Calculated properties

compound; system; method; remark; result
an N vacancy near the interface of SiO2 on the polar faces of GaN; 1.3 Å into the GaN from interface 1, the Ga face, (0001), of GaN against SiO2, at a site bonded to 4 Ga; r2SCAN meta-GGA; "one site in one model; the defect moves or rebonds away from this site; includes a wider rearrangement of the stack; not converged with the cell's size; the same calculation in HSE06 missed its lab check"; defect transition level (+3/+1) above EV of GaN 1.22 eV
dangling bond of N3≡Ga• type near the Si₃N₄ interface with both polar faces of GaN; 0.6 Å into the GaN from interface 1, the Ga face, (0001), of GaN against Si3N4; r2SCAN meta-GGA; "one site in one model; a metastable level in HSE06; the same calculation in HSE06 failed its lab check on Si and SiC"; defect transition level (+1/0) above EV of GaN 1.97 eV
H interstitial near the Al₂O₃/GaN(0001) interface; 2.5 Å into the GaN from interface 1, the Ga face, (0001), of GaN against Al2O3, bonded to 1 N at charge +1, bonded to 2 Ga at charge -1; TASK; "one site in one model; its depth differs with its charge; the same calculation in HSE06 missed its lab check"; defect transition level (+1/-1) above EV of GaN 2.58 eV
N-vacancy defect near the interface of pseudomorphically strained Al₀.₂₅Ga₀.₇₅N on GaN(0001); 1.6 Å into the GaN from interface 1, the Ga face, (0001), of GaN against Al0.25Ga0.75N; TASK; "one site in one model; the same calculation in HSE06 missed its lab check"; "defect transition level (+1/0) above EV of GaN 2.66 eV; defect transition level (0/-1) above EV of GaN 2.71 eV"
interstitial H near the interface of pseudomorphic Al0.5Ga0.5N on GaN(0001); 2.4 Å into the Al0.5Ga0.5N from interface 1, the Ga face, (0001), of GaN against Al0.5Ga0.5N, bonded to 1 N at charge +1, bonded to 2 Al + 1 Ga at charge -1; TASK; "one site in one model; a metastable level in HSE06; the same calculation in HSE06 missed its lab check"; defect transition level (0/-1) above EV of GaN 1.35 eV
N DB with three Ga back bonds near the Al₂SiO₅/(0001) GaN interface; 1.2 Å into the GaN from interface 2, the N face, (000-1), of GaN against Al2SiO5; TASK; "one site in one model; the same calculation in HSE06 failed its lab check on Si and SiC"; "defect transition level (+1/0) above EV of GaN 0.20 eV; defect transition level (0/-1) above EV of GaN 1.12 eV"